Computed values

Mo_Si defect near the amorphous SiO2/1L MoS2 interface, layer: amorphous SiO2, distance from interface 2: 5.3 Å, bonded atoms: 4 O by TASK (remark: one site in one model; shallow levels aren't counted) => charge state of lowest formation energy for EF at the MoS2 monolayer VBM 1 e, thermodynamically stable charge state q at EF = Ec of monolayer MoS2 0.00 e